First-principles data

## amorphous-phase InGaZnO4, In atom (bonded to 5 O; to 6 O without the defect; 2.27 Å from the defect) at an O vacancy (charge 0; the missing O was bonded to 3 In and 1 Zn; nearest metals Zn at 1.6 Å, In at 2.0 Å, In at 2.3 Å, In at 2.5 Å and Zn at 3.0 Å)
DFT (r2SCAN) results
remark: such values missed their lab check, which had only other elements; a learned potential made the glass
¹¹⁵In quadrupolar coupling constant C_Q: -238 MHz
EFG asymmetry parameter η: 0.09